DFT results

Formula & System & Functional & Remark & ΔE$_{rxn}$ of the conversion [eV] \\
\hline
amorphous SiO$_{2}$ bearing 1.4 free OH groups per nm² & reaction Si* + TaF5(g) → [1 Ta in Si's place, with 1 F adsorbed]* + SiF4(g) at a top Si atom (originally bonded to 4 O), periodic surface cell, 1.45 nm² in area & rev-vdW-DF2//r2SCAN+rVV10 & not checked against measurements; one patch of a glass that a learned potential made; the site is in a strained three-membered ring; the surface is metastable, as it has a lower form & -1.04 \\
clean wurtzite ZnO(10-10) surface & reaction Zn* + TiF4(g) → [1 Ti in Zn's place, with 2 F adsorbed]* + ZnF2(g) at a top Zn atom (originally bonded to 3 O), periodic surface cell, 1.34 nm² in area & r2SCAN+rVV10 & not checked against measurements & 0.06 \\
TiO$_{2}$ (rutile, P4₂/mnm, clean (110) surface) & reaction Ti* + 2 BBr3(g) → [2 B in Ti's place, with 2 Br adsorbed]* + TiBr4(g) at a top Ti atom (originally bonded to 5 O), periodic surface cell, 1.15 nm² in area & ωB97M-V//r2SCAN+rVV10 & not checked against measurements; sensitive to the slab's thickness & -3.63 \\
clean In$_{2}$O$_{3}$(111) slab with the bixbyite structure & reaction In* + B(CH3)3(g) → [1 B in In's place]* + In(CH3)3(g) at a top In atom (originally bonded to 5 O), periodic surface cell, 1.78 nm² in area & RPBE//r2SCAN+rVV10 & not checked against measurements & 1.29 \\
bare MgO(100) & reaction Mg* + BBr3(g) → [1 B in Mg's place, with 1 Br adsorbed]* + MgBr2(g) at a top Mg atom (originally bonded to 5 O), 1.41 nm² cell & HSE06-D3(BJ)//r2SCAN+rVV10 & not checked against measurements & 0.14 \\
clean (010)-oriented β-Ga$_{2}$O$_{3}$ slab & reaction Ga* + TiCl4(g) → [1 Ti in Ga's place, with 1 Cl adsorbed]* + GaCl3(g) at a top Ga atom (originally bonded to 3 O), periodic surface cell, 1.37 nm² in area & RPBE//r2SCAN+rVV10 & not checked against measurements; the surface is metastable, as it has a lower form & -1.80 \\
bare rutile SnO2(110) & reaction Sn* + WCl6(g) → [1 W in Sn's place, with 2 Cl adsorbed]* + SnCl4(g) at a top Sn atom (originally bonded to 5 O), 1.29 nm² cell & ωB97M-V//r2SCAN+rVV10 & not checked against measurements; sensitive to the slab's thickness & -3.96 \\
(111)-oriented Cu$_{2}$O with a clean surface & reaction Cu* + SiCl4(g) → [1 Si in Cu's place, with 3 Cl adsorbed]* + CuCl(g) at a top Cu atom (originally bonded to 1 O), periodic surface cell, 1.24 nm² in area & r2SCAN+rVV10 & not checked against measurements & -2.78 \\
uncovered amorphous Al$_{2}$O$_{3}$ surface & reaction Al* + NbCl5(g) → [1 Nb in Al's place, with 2 Cl adsorbed]* + AlCl3(g) at a top Al atom (originally bonded to 3 O), periodic surface cell, 1.11 nm² in area & RPBE//r2SCAN+rVV10 & not checked against measurements; one patch of a glass that a learned potential made & -1.57 \\
(100)-oriented NiO with a clean surface & reaction Ni* + TaCl5(g) → [1 Ta in Ni's place, with 3 Cl adsorbed]* + NiCl2(g) at a top Ni atom (originally bonded to 5 O), periodic surface cell, 1.38 nm² in area & rev-vdW-DF2//r2SCAN+rVV10 & not checked against measurements & -2.29 \\
bare monoclinic ZrO2(-111) & reaction Zr* + TiF4(g) → [1 Ti in Zr's place]* + ZrF4(g) at a top Zr atom (originally bonded to 6 O), 1.33 nm² cell & RPBE//r2SCAN+rVV10 & not checked against measurements & 0.44 \\
(01-12)-oriented Cr$_{2}$O$_{3}$ with a clean surface & reaction Cr* + AlCl3(g) → [1 Al in Cr's place]* + CrCl3(g) at a top Cr atom (originally bonded to 5 O), periodic surface cell, 1.32 nm² in area & rev-vdW-DF2//r2SCAN+rVV10 & not checked against measurements & 0.21 \\
bare monoclinic HfO2(-111) & reaction Hf* + TiF4(g) → [1 Ti in Hf's place]* + HfF4(g) at a top Hf atom (originally bonded to 6 O), 1.31 nm² cell & rev-vdW-DF2//r2SCAN+rVV10 & not checked against measurements & 0.73 \\
clean Y$_{2}$O$_{3}$(111) slab with the bixbyite structure & reaction Y* + MoF6(g) → [1 Mo in Y's place, with 3 F adsorbed]* + YF3(g) at a top Y atom (originally bonded to 5 O), periodic surface cell, 1.94 nm² in area & rev-vdW-DF2//r2SCAN+rVV10 & not checked against measurements & -5.17 \\
bare CaO(100) & reaction Ca* + TiCl4(g) → [1 Ti in Ca's place, with 2 Cl adsorbed]* + CaCl2(g) at a top Ca atom (originally bonded to 5 O), 1.37 nm² cell & rev-vdW-DF2//r2SCAN+rVV10 & not checked against measurements & -1.81 \\